Computed values

We ran rev-vdW-DF2 on Sn4Si4C5Ge3 (#156) (at 3 GPa) and found that its change in volume is -3.414 %.
We ran DFT (PBE) on MoLa2N2O2 (#187) (at 5 GPa) and found that its change in volume is -3.165 %.